Computed values

AgZnGaSe3(110) slab (I-42d)
functional: HSE06, as a correction to r2SCAN+rVV10
IP (HSE06): 6.05 eV
HSE06 electron affinity of the most stable surface: 4.39 eV

Gd2WO6 (P212121)
functional: HSE06, on the structure from r2SCAN, of the electrons alone, at long wavelengths
optical birefringence: 0.029
optical refractive index: 2.041

yttrium hexacyanocobaltate(III) (P63/mmc)
functional: r²SCAN
bulk modulus B0: 56 GPa

LiScS2 (R-3m)
functional: r2SCAN+rVV10
total magnetic moment per atom: 0.00 μB per atom

BaPt (P63/mmc), (10-10) surface
functional: r²SCAN
remark: on (10−10), S next to Ba, H to Pt
energy of dissociatively adsorbed H2S with adjacent fragments, using the r²SCAN functional: -2.18 eV

AuZn5(10-13) slab (P-62m)
functional: r²SCAN
surface energy per unit area: 0.92 J m-2

monoclinic Cu2SiS3
functional: HSE
V/N: 17.8 Å3/atom

ZnBeSe2 (I-42d)
functional: r2SCAN+rVV10
elongation of the Wulff polyhedron: 1
degree of flatness of the equilibrium particle shape: 1.01
fractional area of the dominant set of symmetry-equivalent faces on the Wulff polyhedron: 67 %
mean specific surface energy of the Wulff polyhedron: 0.62 J m-2
ΔEf (5 nm particle): -0.777 eV/atom
sphericity of the Wulff shape: 0.905

LiAg15Ga16Se24S8 (P1)
functional: HSE
total magnetic moment per atom: 0.00 μB per atom

Ag2ZnGeTeS3(110) slab (Cm)
functional: r2SCAN+rVV10
surface energy per unit area: 0.51 J m-2

Cs16Ag7Nd8MgBr48 (Fm-3m)
functional: HSEsol
remark: 4f moments left out
total magnetic moment per atom: 0.00 μB per atom

YTi4N5 (R-3m)
functional: r²SCAN
modulus of rigidity (G): 178 GPa
elastic modulus (E): 436 GPa

Co8Ga (I4/mmm), B in an interstitial position
functional: r²SCAN
binding energy of a single interstitial B atom: -1.09 eV
V(host + one B atom) − V(host): 6.9 Å³
difference in total cell magnetic moment (with minus without one interstitial B atom): -1.35 μ_B

KHoO2 (R-3m)
functional: r²SCAN
remark: 4f moments left out
total magnetic moment per atom: 0.00 μB per atom

V3W3B8 (Pmm2)
functional: r²SCAN
V/N: 9.1 Å3/atom

Y15Ag16InSe32 (P1), (010) surface
functional: r²SCAN
surface energy per unit area: 0.50 J m-2